Calculated properties

Calculations on F-43m InSb containing 4.5×10²⁰ cm⁻³ of C_Sb defects (3.12% of Sb sites) (periodically repeated neutral impurity, at the pure host's r2SCAN+rVV10 lattice constants, SOC not included) with TASK on r2SCAN geometries (remark: not checked against measurements) yield a rigid-band EV − EF of the undoped host at the same hole density of 0.210 eV and a rigid-band density of states at the Fermi level of the undoped host at the same hole concentration of 3.4e+21 per eV per cm³.